First-principles data

hexagonal LiMg$_7$ intermetallic (P$\bar{6}$m2) | revPBE (remark: doubtful: it includes the strain energy of another functional's geometry) | mixing energy relative to Mg and Li in the P63/mmc structure: -15.36 meV atom⁻¹
hexagonal Li$_7$Mg intermetallic (P$\bar{6}$m2) | revPBE (remark: doubtful: it includes the strain energy of another functional's geometry) | mixing energy relative to Mg and Li in the P63/mmc structure: -14.54 meV atom⁻¹